Compound, Space group, System, Functional, Remark, Result
Na2In, #20, "crystal structure from r2SCAN, cell edges a, c, b in order of increasing length", LAK, "its Fermi surface is small, so slight doping could change this greatly", ballistic conductance per area (across the (001) plane) 0.0347 ×10¹⁵ S/m²; ballistic conductance per area (across the (100) plane) 0.0341 ×10¹⁵ S/m²; ballistic conductance per area (across the (010) plane) 0.0306 ×10¹⁵ S/m²; ballistic conductance per area (across the (110) plane) 0.0332 ×10¹⁵ S/m²; ballistic conductance per area (across the (101) plane) 0.0350 ×10¹⁵ S/m²; ballistic conductance per area (across the (011) plane) 0.0351 ×10¹⁵ S/m²
Y interstitial in a-Al2O3, -, "total cell charge +3, mean over cells of the lowest-energy site", r2SCAN meta-GGA, this method missed its lab check; a learned potential made the glass, distance from Y to its nearest atom 2.17 Å
gas-phase dissociation Mo(NtBu)Cl2⁻ → Mo(NtBu)Cl + Cl⁻, -, -, ωB97M-V//ωB97X-D3(BJ), not checked against measurements; a ground state's spin is unsure, dissociation energy at 0 K 2.24 eV
the aqueous cleavage of the Si-O bond of Si(CH3)3-OSiH3 (a cluster model of a low-k organosilicate) by water (helped by F⁻), -, "3 further explicit waters, etchant at 1 mol/L, direct path with no adduct", r2SCAN-D4/SMD//B3LYP-D4, this method missed its lab check; the change with temperature is unreliable, "log10 of the Eyring rate per bond in s⁻¹ (80 °C, 1 mol/L of etchant) -5.3"
amorphous oxide with a metal composition of In:Ga:Zn = 3:1:2, -, metal atom (of those within 4 Å) whose 1s level changes most at interstitial H (charge +1), r2SCAN ΔSCF, not checked against measurements; a learned potential made the glass; some sites aren't minima in HSE06; some sites include a lasting rearrangement of the glass, scatter (1σ) of the core-level Ga 2p binding-energy shift (over 6 sites where that is Ga) 0.37 eV; scatter (1σ) of the core-level In 3d binding-energy shift (over 10 sites where that is In) 0.22 eV
gaseous SiH3(nPr)⁺, -, "doublet, cation of: propylsilane", ωB97X-D3(BJ), -, zero-point energy 3.149 eV
NiCl2 adsorbed on the Ni/Si termination of NiSi(111), -, -, rev-vdW-DF2, this method missed its lab check on binding energies, harmonic free energy of adsorption at 10 Pa (200 °C) -2.84 eV; harmonic free energy of adsorption at 10 Pa (300 °C) -2.57 eV; harmonic free energy of adsorption at 10 Pa (400 °C) -2.31 eV
Al(CH3)F2(ads) → Al(CH3)F(ads) + F(ads) on the Rh(111) surface, -, -, harmonic transition-state theory on r2SCAN+rVV10//rev-vdW-DF2, the same calculation in rev-vdW-DF2 missed its lab check on barriers; the saddle has no imaginary mode on a rigid slab; the slab's lower magnetic state isn't used, "log10 of the forward rate constant in s⁻¹ (200 °C) 1.1; log10 of the forward rate constant in s⁻¹ (300 °C) 3.2; log10 of the forward rate constant in s⁻¹ (400 °C) 4.8; log10 of the backward rate constant in s⁻¹ (300 °C, per site at unit coverages) 9.5; log10 of the reaction probability per collision from the gas (300 °C) -0.2"
gas-phase dissociation BCl2(OMe) → BCl(OMe) + Cl, -, -, r2SCAN-D4//ωB97X-D3(BJ), not checked against measurements, bond dissociation energy at 0 K 5.02 eV
a-InGaZnO4 obtained at a quenching rate of 270 K ps⁻¹, -, "Zn atom (neighbours O at 1.91, 1.93 and 2.09 Å; H at 1.72 Å; nearest metal In at 3.16 Å; 1.72 Å from the defect) at an O vacancy holding one H (charge +1; as H on metal; the missing O was bonded to 2 In and 1 Zn; nearest metals Zn at 1.9 Å, In at 2.1 Å, In at 2.3 Å, Ga at 3.2 Å and Ga at 3.3 Å)", r2SCAN ΔSCF, "not checked against measurements; a learned potential made the glass; without the cell's charged background, about 0.2 eV higher per unit of positive charge", core-level Zn 2p binding-energy shift (relative to its element's mean in the defect-free film) -0.11 eV
amorphous Ga-Zn oxide (Ga:Zn = 1:2), -, "Zn atom (bonded to 4 O; 3.95 Å from the defect) at an O vacancy holding two H (charge 0; as two H on metals; the missing O was bonded to 1 Ga and 3 Zn; nearest metals Zn at 1.6 Å, Ga at 1.9 Å, Zn at 1.9 Å, Zn at 3.0 Å and Zn at 3.2 Å)", r2SCAN meta-GGA, such values missed their lab check; a learned potential made the glass, quadrupole coupling C_Q of ⁶⁷Zn 23.6 MHz; field-gradient asymmetry η 0.69
gas-phase dissociation SnMe(OMe)2 → SnMe(OMe) + OCH3, -, -, ωB97M-V//ωB97X-D3(BJ), not checked against measurements, bond dissociation energy at 0 K 1.76 eV
amorphous Ga-Zn oxide (Ga:Zn = 1:5), -, "O atom (bonded to 2 Ga and 1 Zn; 3.15 Å from the defect) at an O vacancy holding one H (charge -1; as H on metal; the missing O was bonded to 1 Ga and 3 Zn; nearest metals Zn at 1.4 Å, Zn at 1.9 Å, Zn at 2.0 Å, Ga at 2.3 Å and Zn at 3.3 Å)", r2SCAN meta-GGA, "not checked against measurements; a learned potential made the glass; it may ionize in a larger cell; metals trap two of the electrons, and in HSE06 such forms are almost never as stable as charge +1; without the cell's charged background, about 0.2 eV higher per unit of positive charge; with the core hole its sign may differ", initial-state O 1s binding-energy shift (relative to its element's mean in the defect-free film) -0.03 eV; initial-state O 1s binding-energy shift (relative to the same atom without the defect) -0.03 eV
"V_O with NH added, near the amorphous HfO2/amorphous In2O3 interface", -, "in the amorphous HfO2, 5.4 Å away from interface 1", r2SCAN meta-GGA, one site in one model; a metastable level in HSE06; the passivant doesn't stay bonded at the defect; a nearby site is lower; a lower state of another sort isn't counted; includes a wider rearrangement of the stack; the same calculation in HSE06 missed its lab check, transition level above valence band of amorphous In2O3 (+3/+2) 0.56 eV; transition level above valence band of amorphous In2O3 (+2/+1) 0.96 eV
surface reaction Al(CH3)2F_ads → Al(CH3)F_ads + CH3_ads over Mo(111), -, -, optB88-vdW//rev-vdW-DF2, the same calculation in rev-vdW-DF2 missed its lab check; the saddle has no imaginary mode on a rigid slab, activation barrier from the adsorbed reactant 0.52 eV; energy of the transition state relative to the gas-phase reactant -2.39 eV
Si in place of Al at the 180° domain wall on (10-10) in wurtzite AlN, -, "the zigzag inversion boundary IDB*, charge +1, one defect per 185 Å² of wall, wall moving held flat", r2SCAN+rVV10, "not checked against measurements; uncorrected for its images' field, which can attract the wall", barrier for the wall to step through the defect (easier direction) 6.087 eV; barrier for the wall to step through the defect (harder direction) 6.227 eV; highest overall climb for the wall to pass the defect (easier direction) 6.131 eV; highest overall climb for the wall to pass the defect (harder direction) 6.227 eV